One H2 molecule in TiO$_2$ glass was studied in PBE0-D3(BJ) on r²SCAN+rVV10 geometries (remark: not checked against measurements; a learned potential made the glass), where its solution energy at the lowest site (from the free gas, negative if bound, median over 5 cells) equals 0.05 eV.
near-interfacial V_O in an amorphous Al$_2$O$_3$/SiO$_2$ bilayer, both layers amorphous (1.2 Å into the amorphous Al2O3 from interface 1) was studied in r²SCAN (remark: one site in one model; a nearby site is lower; a lower state of another sort isn't counted; includes a wider rearrangement of the stack; a lower structure may be missing; the same calculation in HSE06 missed its lab check), where its transition level above valence band of amorphous Al2O3 (+2/0) equals 2.81 eV.
MoF$_6$ on a distorted clean cubic TaN(100) surface (coverage 0.65 per nm², intact) was studied in r²SCAN+rVV10 (remark: the thin slab distorts; the surface is metastable, as it has a lower form; at best metastable, as a reacted form is lower in r2SCAN+rVV10), where its deformation energy of the surface equals 1.15 eV, its deformation energy of the adsorbate equals 5.75 eV, its interaction energy of the deformed adsorbate and surface equals -12.75 eV and its nonlocal dispersion term of the adsorption energy equals -0.60 eV.
Within scalar-relativistic r²SCAN, the isolated neutral Sn–Xe diatomic system (lowest electronic state found, the interaction energy over the bare nuclei's repulsion) (remark: not checked against measurements) is found to have a screening function (1.4 Å apart) of 0.00241, a screening function (1.5 Å apart) of 0.00183, a screening function (1.6 Å apart) of 0.00138, a screening function (1.8 Å apart) of 0.000781, a screening function (2 Å apart) of 0.000427 and a screening function (2.2 Å apart) of 0.000224.
The initial uptake of (cyclopentadienyl)tris(dimethylamido)hafnium after the inhibitor N,N-dimethylaniline (100 Pa; a layer with a one-molecule gap in each cell wherever it stays) on bare Ru(0001) versus amorphous HfO2 with 6.7 OH per nm² (precursor at 10 Pa) was studied in transition-state theory on r²SCAN+rVV10 (no better than guessing on published processes) (remark: this method missed its lab check on sticking probabilities; first steps on ideal surfaces, not a film's selectivity; one patch of a glass that a learned potential made; this approach missed its lab check on selectivity; uptake on Ru(0001) may be too high), where its log10 of the uptake rate on Ru(0001) over that on HfO2 (150 °C) equals 0.0, its log10 of the uptake rate on Ru(0001) over that on HfO2 (250 °C) equals 0.0 and its log10 of the uptake rate on Ru(0001) over that on HfO2 (350 °C) equals 0.0.
Within optB88-vdW//rev-vdW-DF2, SiHOH(ads) → SiOH(ads) + H(ads) on the Mo(111) surface (remark: the same calculation in rev-vdW-DF2 missed its lab check) is found to have an activation barrier from the adsorbed reactant of 0.15 eV.
A substitutional Ag impurity (AgSi) in c-silicon (in its lowest form at each charge) was studied in HSE (remark: the spin is unsure), where its relaxation volume (charge +1, Fermi level at the valence band top) equals 5.7 Å³, its relaxation volume (charge +1, Fermi level at the conduction band bottom) equals 2.9 Å³, its slope of the formation energy with tensile biaxial strain in the (001) plane (charge +1, Fermi level at the valence band top) equals -44 meV/%, its slope of the formation energy with tensile strain under uniaxial stress along [110] (charge +1, Fermi level at the valence band top, minimum over orientations) equals -51 meV/% and its slope of the formation energy with tensile strain under uniaxial stress along [110] (charge +1, Fermi level at the valence band top, maximum over orientations) equals 10 meV/%.
InP (F-43m) with Ge on 3.12% of the In sites (6.1×10²⁰ cm⁻³) (periodic array of neutral dopants, at the undoped r2SCAN+rVV10 lattice, no spin-orbit coupling) was studied in r²SCAN (remark: not checked against measurements), where its theoretical band gap of the undoped host equals 1.083 eV.
Mo in place of one Si atom 4.5 Å below the Si-terminated IrSi(011) surface (axes b < a < c) was studied in RPBE on rescaled rev-vdW-DF2 geometries (remark: the same calculation in rev-vdW-DF2 missed its lab check on pure metals; a whole plane shifted sideways, so it may depend on the slab's size), where its substitution energy (Mo taken from solid Mo, Si returned to solid Si) equals 2.07 eV.
The reaction N-H* + HfI4 → N-HfI3* + HI at a full inhibitor layer of acetic acid (bound by AcOH + NH2* → C2H3O2* + NH3; 4.3 per nm²), less one molecule per cell, on NH$_2$/NH-terminated amorphous Si$_3$N$_4$ (4.3 NH$_2$/nm², 4.3 NH/nm²) (1.16 nm² cell) was studied in rev-vdW-DF2//r²SCAN+rVV10 (remark: not checked against measurements; its edge-sharing tetrahedra may be unusually reactive; one patch of a glass that a learned potential made; the slab has a lower form), where its transition-state energy (relative to the separated reactants) equals 0.16 eV, its activation barrier (from the adsorbed state) equals 1.60 eV, its shift of the transition-state energy by the inhibitor (inhibited less uninhibited surface, each at its best site) equals 1.27 eV and its reaction energy (from the separated reactants to the separated products) equals -0.37 eV.
Within r²SCAN+rVV10, a free-standing ZrO$_2$ slab (parent phase: polar orthorhombic Pca21, orientation: (001), cation layers: 6) (polar axis c, 1×2 cell, with 3 × (F⁻ added on the positive face and O replaced by F on the negative face) per 53 Å² cell) (remark: the same calculation in HSE06 missed its lab check; the k-mesh can miss a band edge) is found to have an ionisation energy (from the bulk band edge, polarization's positive face) of 7.52 eV and an ionisation energy (from the bulk band edge, polarization's negative face) of 7.83 eV.
the gas-phase reaction TiCl(NMe2)3 → TiCl(NMe2)2 + NMe2 was studied in a collision-limit estimate on PBE0-D3(BJ) (remark: not checked against measurements), where its log10 of an upper bound on the high-pressure rate constant in s⁻¹ (200 °C) equals -14.1, its log10 of an upper bound on the high-pressure rate constant in s⁻¹ (300 °C) equals -8.1 and its log10 of an upper bound on the high-pressure rate constant in s⁻¹ (400 °C) equals -3.9.